DFT results

At the r²SCAN ΔSCF on r²SCAN+rVV10 geometries level, a C atom (bonded to 3 F and C; C-F 1.35 Å, C-C 1.52 Å) of intact adsorbed hexafluoroacetylacetone (enol) on clean Ru(0001) surface (surface coverage 0.99 nm⁻²) (remark: not checked against measurements) shows a core-level C 1s binding-energy shift (relative to C bonded to 3 F and C in gaseous Hhfac, 1.32, 1.34, 1.35 and 1.54 Å from its heavy neighbours, after adding the adsorbate-free surface's work function) of -2.60 eV, an initial-state part of the C 1s shift (relative to C bonded to 3 F and C in gaseous Hhfac, 1.32, 1.34, 1.35 and 1.54 Å from its heavy neighbours, after adding the adsorbate-free surface's work function) of -0.33 eV and a final-state (screening) part of the C 1s shift (relative to C bonded to 3 F and C in gaseous Hhfac, 1.32, 1.34, 1.35 and 1.54 Å from its heavy neighbours, after adding the adsorbate-free surface's work function) of -2.27 eV. At the HSE06 ΔSCF on r²SCAN+rVV10 geometries level, a C atom (in a molecule with no bond to the surface; bonded to 3 F and C; one of 2 alike) of intact adsorbed hexafluoroacetylacetone (enol) on amorphous SiO2 bearing 4.1 OH groups per square nanometer (surface coverage 0.69 nm⁻²) (remark: not checked against measurements; one small patch, and a learned potential made the glass; the surface is metastable, as it has a lower form) shows a C 1s CLS (reference: C in gas-phase Hhfac, bonded to 3 F and C, heavy-neighbour distances 1.34, 1.34, 1.34, 1.52 Å) of -0.72 eV. At the PBEsol ΔSCF on r²SCAN+rVV10 geometries level, a C atom (bonded to H and 2 N; C-N 1.32 to 1.34 Å) of intact adsorbed 1,2,4-triazole on clean Cu(111) surface (surface coverage 1.14 nm⁻²) (remark: not checked against measurements; a charge-transfer final state, so the main line may lie higher) shows a core-level C 1s binding-energy shift (relative to C bonded to H and 2 N in gaseous triazole, 1.32 and 1.34 Å from its heavy neighbours, after adding the adsorbate-free surface's work function) of -1.36 eV. According to RPBE ΔSCF on r²SCAN+rVV10 geometries, a C atom (in C9H15Pt; bonded to 2 H and C, and to Ir of the surface) of the adsorbed product of the step Pt(MeCp)Me3 → C9H15Pt* + H* (Pt(MeCp)Me3 dissociates at a C-H bond of the ring's methyl) on clean Ir(111) surface (surface coverage 0.98 nm⁻²) (remark: not checked against measurements; the product may have lower forms) has a core-level C 1s binding-energy shift (relative to C bonded to 3 H and C in gaseous Pt(MeCp)Me3, after adding the adsorbate-free surface's work function) of -1.56 eV. According to HSE06 ΔSCF on r²SCAN+rVV10 geometries, a C atom (in C2H6N; bonded to 3 H and N; one of 2 alike) of the adsorbed product of the step SiMe3(NMe2) → SiMe3* + NMe2* on bare α-Al2O3(0001) (coverage 0.73 per nm²) (remark: not checked against measurements; the product may have lower forms) has a shift in carbon 1s binding energy from its value for C bonded to 3 H and one N in N,N-dimethyltrimethylsilylamine vapour of -1.89 eV. At the HSE06 ΔSCF on r²SCAN geometries level, substitutional phosphorus on the silicon site complexed with oxygen at an interstitial site in 4H-SiC (4H polytype, charge -1, on the Si site with 4 C at 1.88 to 1.89 Å, atom: C with 3 Si at 1.86 to 1.98 Å, 1 P at 1.88 Å and 1 O at 2.28 Å, 1.9 Å from the defect) (remark: such values missed their lab check) shows a C 1s core-level shift relative to the same site in the perfect crystal of -0.22 eV and a C 1s core-level binding energy shift relative to the average over C sites in the perfect crystal of -0.24 eV. According to r²SCAN ΔSCF on r²SCAN+rVV10 geometries, a C atom (bonded to H, 2 C and Ru; one of 10 alike) of intact adsorbed RuCp2 on clean surface of InGaZnO4 in the amorphous phase (surface coverage 0.86 nm⁻²) (remark: not checked against measurements; one small patch, and a learned potential made the glass; a bond of the surface opens) has a core-level C 1s binding-energy shift (relative to C bonded to H, 2 C and Ru in gaseous RuCp2) of 1.20 eV, an initial-state part of the C 1s shift (relative to C bonded to H, 2 C and Ru in gaseous RuCp2) of 2.28 eV and a final-state (screening) part of the C 1s shift (relative to C bonded to H, 2 C and Ru in gaseous RuCp2) of -1.08 eV. At the HSE06 ΔSCF on r²SCAN+rVV10 geometries level, a C atom (bonded to 3 H and C) of intact adsorbed BuNH2 on chlorine-passivated Si(100)-2×1 surface with a single Cl on every dimer atom (surface coverage 0.85 nm⁻²) (remark: not checked against measurements) shows a core-level C 1s binding-energy shift (relative to C bonded to 3 H and C in gaseous BuNH2) of -0.11 eV. According to HSE06 ΔSCF on r²SCAN+rVV10 geometries, a C atom (bonded to 2 O and C, and to N of the surface) of intact adsorbed acetic acid on aminated m-HfO2(001) with 3.8 bridging NH2/nm² and 3.8 bridging OH/nm² (surface coverage 0.95 nm⁻²) (remark: not checked against measurements; the surface is metastable, as it has a lower form; at best metastable, as a reacted form is lower; a bond of the surface opens) has a C 1s binding energy minus that of C bonded to 2 O and C in gaseous AcOH of -1.75 eV. According to r²SCAN ΔSCF on r²SCAN+rVV10 geometries, a C atom (in C12H13Ru; bonded to 2 C and Ru, and to Ru of the surface) of reacted (benzene)(1,3-cyclohexadiene)ruthenium (split into C12H13Ru (on Al and Ru) and H (on Ru)) on clean RuAl(110) slab (surface coverage 1.00 nm⁻²) (remark: not checked against measurements; other products may be lower) has a core-level C 1s binding-energy shift (relative to C bonded to H, 2 C and Ru in gaseous Ru(C6H6)(chd), 1.42, 1.43 and 2.13 Å from its heavy neighbours, after adding the adsorbate-free surface's work function) of -0.79 eV, an initial-state part of the C 1s shift (relative to C bonded to H, 2 C and Ru in gaseous Ru(C6H6)(chd), 1.42, 1.43 and 2.13 Å from its heavy neighbours, after adding the adsorbate-free surface's work function) of 1.89 eV and a final-state (screening) part of the C 1s shift (relative to C bonded to H, 2 C and Ru in gaseous Ru(C6H6)(chd), 1.42, 1.43 and 2.13 Å from its heavy neighbours, after adding the adsorbate-free surface's work function) of -2.68 eV. At the HSE06 ΔSCF level, a C atom (bonded to 1 O at 1.46 Å and 3 Si at 1.90 to 1.92 Å; 0.7 Å into the 4H-SiC from the interface at the C face (000-1) of 4H-SiC) in a stack of SiO2 on the polar faces of 4H-SiC (model 2) (remark: atoms' shifts narrowly missed their lab check; one small model of the interface) shows a C 1s chemical shift from the average binding energy in the bulk-like region of the 4H-SiC of 1.97 eV. According to RPBE ΔSCF on r²SCAN+rVV10 geometries, a C atom (bonded to H and 2 C, and to Ni of the surface; one of 4 alike) of intact adsorbed CpH on bare NiAl(110) (coverage 1.08 per nm²) (remark: not checked against measurements) has a core-level C 1s binding-energy shift (relative to C bonded to H and 2 C in gaseous CpH, 1.35 and 1.49 Å from its heavy neighbours, after adding the adsorbate-free surface's work function) of -1.12 eV.